First-principles data

DFT-HSE06 gives a two-dimensional (2D) nanosheet of rhombohedral cobalt(II) selenide (R$\bar{3}$m) (number of layers: 2) a mean density of states in a window of roughly ±0.2 eV centred on E$_{F}$ of 0.532 states/eV per atom.

r2SCAN+rVV10 predicts that orthorhombic Al1 Ge1 Te3 (Cmc2$_{1}$) has a mean density of states in a window of roughly ±0.2 eV centred on E$_{F}$ of 0.434 states/eV per atom.

DFT-PBEsol predicts that the tetragonal Al4 Co1 Rh5 (110) surface (P4/mmm) (slab thickness = 6.3 Å) has a mean density of states in a window of roughly ±0.2 eV centred on E$_{F}$ of 0.683 states/eV per atom, a degree of spin polarisation around E$_{F}$ of -26.91 % and a largest atomic spin magnetic moment of 2.146 μB.

DFT-PBEsol predicts that the tetragonal Mg2 Sr1 Zn2 (100) surface (I4/mmm) (slab thickness = 8.8 Å) has a mean density of states in a window of roughly ±0.2 eV centred on E$_{F}$ of 0.706 states/eV per atom.

DFT-HSE06 gives the monoclinic Mo4 V1 (001) surface (C2/m) (slab thickness = 5.3 Å) a mean density of states in a window of roughly ±0.2 eV centred on E$_{F}$ of 0.635 states/eV per atom.

DFT-PBEsol gives the rhombohedral Au4 Ni1 Sn10 (10$\bar{1}$1) surface (R$\bar{3}$m) (slab thickness = 7.9 Å) a mean density of states in a window of roughly ±0.2 eV centred on E$_{F}$ of 0.457 states/eV per atom.

DFT-r2SCAN predicts that a thin (10$\bar{1}$0)-oriented layer of Au1 Mg3 Pd2 Y3 (about 13 Å thick, orientation given in the ordered crystal's axes, with scandium in place of the outermost yttrium) has a mean density of states in a window of roughly ±0.2 eV centred on E$_{F}$ of 0.853 states/eV per atom.

DFT-r2SCAN predicts that the (010) surface of Ca2Pt2GaSn3 (Cm) (4.4 Å film) (remark: doubtful) has a mean density of states in a window of roughly ±0.2 eV centred on E$_{F}$ of 0.298 states/eV per atom.

rev-vdW-DF2 predicts that tetragonal Ni1 Pt1 Rh1 W1 (I$\bar{4}$m2) has a mean density of states in a window of roughly ±0.2 eV centred on E$_{F}$ of 0.649 states/eV per atom and an average v$_{F}$ of 3.999 10⁵ m/s.

DFT-HSE06 gives tetragonal Ag1 Mg4 Sc3 (P4/mmm) a mean density of states in a window of roughly ±0.2 eV centred on E$_{F}$ of 0.651 states/eV per atom.

DFT-HSE06 gives trigonal Cu2 La1 Si2 Y1 (P$\bar{3}$m1) a mean density of states in a window of roughly ±0.2 eV centred on E$_{F}$ of 0.244 states/eV per atom.

r2SCAN+SOC predicts that tetragonal Al4 Pt1 Rh3 (P4/mmm) has a mean density of states in a window of roughly ±0.2 eV centred on E$_{F}$ of 0.296 states/eV per atom.